DFT results

Crystal, System, Theory, Remark, Total IR intensity of their stretching modes before the reaction step (electric field normal to the surface) [km/mol]
(0001) surface of α-quartz SiO2 bearing 9.7 geminal silanols per nm², "those unreacted O-H bonds that were held in place (8 per cell) around the step O-H* + HfCl4 → O-HfCl3* + HCl, in-plane cell area of 1.4 nm²", finite-field PBEsol, not checked against measurements; each bond is taken as a local mode, 9
"hydroxylated hexagonal La2O3(0001), with 10.0 OH per nm²", "those unreacted O-H bonds that were held in place (7 per cell) around the step O-HfCl3* + H2O → O-HfCl2(OH)* + HCl (earlier: HfCl4 binds at O-H and loses Cl as HCl), 1.2 nm² cell", finite-field PBEsol, not checked against measurements; one of several forms of this termination; each bond is taken as a local mode, 110